First-principles data

VWSe3Te, isolated sheet; DFT (PBE); mean nearest-neighbour distance 2.556 Å; out-of-plane distance between the outermost atoms 3.485 Å; cell parameter a 3.383 Å; unit-cell parameter b 5.894 Å; average distance from the V site to its 6 nearest neighbors 2.554 Å
wurtzite AlN, under +3.6% shear between [0001] and [11-20]; r2SCAN meta-GGA; mean nearest-neighbour distance 1.880 Å; minimum distance from Al to its nearest neighbors 1.880 Å; maximum first-shell Al–neighbour separation r_max 1.899 Å
TiTaNbCo9 [Amm2], -4.5% uniaxial strain along [001], other dimensions held; DFT (PBE); mean nearest-neighbour distance 2.436 Å; minimum distance from Ti to its nearest neighbors 2.428 Å; maximum first-shell Ti–neighbour separation r_max 2.568 Å
tetragonal AlCdS2F [P4/mmm, No. 123], lattice fixed to that of PbAlS2F; DFT (PBEsol); mean nearest-neighbour distance 2.316 Å; average distance from the Cd site to its 22 nearest neighbors 3.470 Å
orthorhombic TaTi [Cmmm, No. 65], lattice fixed to that of HfTa; DFT (PBEsol); mean nearest-neighbour distance 2.912 Å; average distance from the Ti site to its 8 nearest neighbors 2.921 Å
alpha-TeO2 [P41212, No. 92], uniaxial strain ε = -3.6% along [110]; DFT (PBEsol) (remark: doubtful); mean nearest-neighbour distance 1.922 Å; minimum distance from O to its nearest neighbors 1.921 Å
tetragonal NiFe [P4/mmm, No. 123], lattice fixed to that of FePd; DFT (PBEsol); mean nearest-neighbour distance 2.645 Å; average distance from the Ni site to its 12 nearest neighbors 2.652 Å
MoReS4, sheet, -0.8% biaxial strain in its plane; DFT (PBE); mean nearest-neighbour distance 2.394 Å; out-of-plane distance between the outermost atoms 3.303 Å; minimum distance from Re to its nearest neighbors 2.378 Å; maximum first-shell Re–neighbour separation r_max 2.412 Å
zinc blende InP [F-43m, No. 216], under uniaxial strain of -1.5% in the [110] direction, other dimensions fixed; DFT (PBEsol); mean nearest-neighbour distance 2.529 Å; minimum distance from In to its nearest neighbors 2.529 Å; maximum first-shell In–neighbour separation r_max 2.537 Å
tetragonal Zn2Ge3Pb3O8 [P4mm, No. 99], lattice fixed to that of Zn2Ge3Sn3O8; rev-vdW-DF2; mean nearest-neighbour distance 2.107 Å; average distance from the Pb site to its 4 nearest neighbors 2.303 Å
SiPS3, sheet; DFT (PBE); mean nearest-neighbour distance 2.133 Å; out-of-plane distance between the outermost atoms 3.514 Å; cell parameter a 6.281 Å; average distance from the Si site to its 6 nearest neighbors 2.804 Å
SnHfO3 [R-3], +3% biaxial strain in the (0001) plane, other dimensions held; r2SCAN+rVV10; mean nearest-neighbour distance 2.111 Å; minimum distance from Sn to its nearest neighbors 2.189 Å; maximum first-shell Sn–neighbour separation r_max 2.189 Å
La2O2Se [P-3m1], +1% biaxial strain in the (10-10) plane, other dimensions held; DFT (PBEsol); mean nearest-neighbour distance 2.542 Å; minimum distance from Se to its nearest neighbors 3.121 Å; maximum first-shell Se–neighbour separation r_max 3.133 Å
orthorhombic Zr2O3S [Pmm2, No. 25], +2% (001) biaxial strain, out-of-plane dimension fixed; DFT (PBE); mean nearest-neighbour distance 2.122 Å; minimum distance from S to its nearest neighbors 2.603 Å; maximum first-shell S–neighbour separation r_max 2.799 Å
tetragonal Pb2Ba3 [P43212, No. 96], lattice fixed to that of Ba3Sn2; DFT-LDA; mean nearest-neighbour distance 3.289 Å; average distance from the Pb site to its first coordination shell 3.035 Å
hexagonal-diamond Ge [P63/mmc], +1.5% biaxial strain in the (0001) plane, other dimensions held; DFT (PBEsol); mean nearest-neighbour distance 2.485 Å; minimum distance from Ge to its nearest neighbors 2.485 Å; maximum first-shell Ge–neighbour separation r_max 2.487 Å